DFT results

Calculations on hexagonal Hf₃Ir₂RhAl₃ in No. 189 with DFT (PBEsol) (remark: without LO-TO splitting) yield a highest phonon wavenumber at q = 0 (without LO–TO splitting) of 334 1/cm. Calculations on a Re_Si center in tetragonal FeSi₂ in No. 123 (1 in every 16 substituted) with DFT (LDA) yield a density of states within about 0.4 eV of the Fermi energy of 0.503 states/eV per atom. Calculations on the (001) surface plane of orthorhombic SrLaAu₃ in No. 63 (9.1 Å thin film) with DFT (r2SCAN) yield a surface energy of 0.89 J/m2. With DFT (PBEsol), we obtain for Ni substituting for Cr in Ta3Nb2CrC6 in P3m1 (1 in 4) (remark: doubtful) a net spin magnetisation per cell of 4.689 Bohr magnetons. With DFT (PBEsol), we obtain for an In_Au center (8-fold site) in tetragonal Zr₄NbAu₃ in No. 123 (1 in every 12 substituted) a substitution energy E_sub of 0.48 eV. Calculations on a neutral Sn_Ag center (site 1 of 2) in tetragonal Ag₂CuSnS₄ in No. 82 (32-atom supercell) with DFT (r2SCAN) yield a mean outward displacement of first-shell atoms from the defect site of -0.040 Å and a maximum change in position of a host atom of 0.161 Å. Calculations on trigonal Au₇Ag₂ in No. 162 with EAM (force field) yield a mean atomic volume of 16.9 Å³ per atom. With DFT (PBEsol), we obtain for the (100) surface plane of tetragonal Ti₄MoC₄ in No. 87 (6.8 Å thin film) a workfunction of 3.88 eV. Calculations on trigonal TiSn₃S₆Se₂ in No. 156 with r²SCAN+D3(BJ) yield a length of lattice vector a of 3.648 Å and a cell length c of 23.93 Å. Calculations on a neutral Mn_Ir center in tetragonal MnIrPt₂ in No. 123 (32-atom supercell) with PBEsol+DMFT yield a maximum long-time d-shell magnetic moment in the paramagnetic phase of 3.808 Bohr magnetons and an instantaneous d-shell moment (maximum over sites) of 3.934 Bohr magnetons. Calculations on hexagonal BaMg₆Zn₄ in No. 187 with DFT (PBEsol) yield a density of states within about 0.4 eV of the Fermi energy of 0.411 states/eV per atom. Calculations on the (110) surface of Cr3Si4 in I4/mmm (6.4 Å film) with hybrid DFT (HSE06) yield a calculated electronic band gap of 0.00 eV.